Computed values

## CdO in P42/mnm
r²SCAN results
theoretical density: 6.28 g/cm³
E_coh: 3.10 eV/atom
observed: CdO (cubic, Fm-3m): density 8150 kg/m³ (298 K), cohesive energy 3.1916 eV per atom (0 K)

## RbZr4S8 in I4/m
r²SCAN+rVV10 results
theoretical density: 3.75 g/cm³
ΔE vs. competing phases: 25 meV atom⁻¹
E_coh: 5.60 eV/atom
N(EF): 0.32 per eV per atom

## LaHCl in R-3m
r²SCAN+rVV10 results
theoretical density: 4.36 g/cm³
ΔE vs. competing phases: -29 meV atom⁻¹
N(EF): 0.15 per eV per atom

## Co2Ni2BeB4 in Immm
r²SCAN results
theoretical density: 6.53 g/cm³
ΔE vs. competing phases: 65 meV atom⁻¹
E_coh: 5.48 eV/atom
N(EF): 0.45 per eV per atom

## Fe2Ge in Pbcm
r²SCAN results
theoretical density: 8.37 g/cm³
E_coh: 4.31 eV/atom

## NaMnSb in P4/nmm
r²SCAN results
theoretical density: 4.19 g/cm³
E_coh: 2.71 eV/atom
observed: density 4.39 g/cm³ (Cu2Sb type, measured density)

## KHfF5 in Cmce
r²SCAN results
theoretical density: 5.16 g/cm³
ΔE vs. competing phases: 18 meV atom⁻¹
E_coh: 5.50 eV/atom

## Cs2ZnF4 in I4/mmm
r²SCAN+rVV10 results
theoretical density: 5.27 g/cm³
ΔE vs. competing phases: -8 meV atom⁻¹
E_coh: 3.87 eV/atom

## MoGeSi in I4mm
r²SCAN results
theoretical density: 7.64 g/cm³
N(EF): 0.074 per eV per atom

## ScRu2Al in Fm-3m
r²SCAN results
theoretical density: 7.72 g/cm³
ΔE vs. competing phases: 35 meV atom⁻¹
E_coh: 5.65 eV/atom
N(EF): 0.99 per eV per atom

## Ba3Ta6Si4O26 in P-62m
r²SCAN results
theoretical density: 6.15 g/cm³
ΔE vs. competing phases: -29 meV atom⁻¹
E_coh: 6.98 eV/atom

## Li3Ge in P6_3/mmc
r²SCAN results
theoretical density: 2.28 g/cm³
ΔE vs. competing phases: 91 meV atom⁻¹
E_coh: 2.44 eV/atom
N(EF): 0.48 per eV per atom

## K2PbH2S3 in P1
r²SCAN+rVV10 results
theoretical density: 3.38 g/cm³
E_coh: 3.18 eV/atom

## BaRu2Sn2 in Fddd
r²SCAN results
theoretical density: 7.59 g/cm³
ΔE vs. competing phases: 150 meV atom⁻¹
E_coh: 4.50 eV/atom
N(EF): 0.12 per eV per atom

## PtGeP in P2_1/c
r²SCAN results
theoretical density: 9.70 g/cm³
ΔE vs. competing phases: 36 meV atom⁻¹
E_coh: 4.85 eV/atom

## AsPTe2I2 in P3m1
optB86b-vdW results
theoretical density: 5.57 g/cm³
ΔE vs. competing phases: 52 meV atom⁻¹